First-principles data

crystal, space group, functional, result
orthorhombic Ca2Mg2SiGe, Imma, HSE06 hybrid DFT, average distance d_avg from Si to the 9 nearest atoms 3.005 angstrom
monoclinic Ta4Pt4Si3Ge, Pm, r2SCAN meta-GGA, average distance d_avg from Si to the 9 nearest atoms 2.603 angstrom; average distance d_avg from Ge to the 9 nearest atoms 2.646 angstrom
Nb4Pd4SiGe3, Pm, r2SCAN meta-GGA, average distance d_avg from Si to the 9 nearest atoms 2.599 angstrom; average distance d_avg from Ge to the 9 nearest atoms 2.641 angstrom
orthorhombic ZrNbTa2SiGe, Imm2, r2SCAN meta-GGA, average distance d_avg from Si to the 9 nearest atoms 2.745 angstrom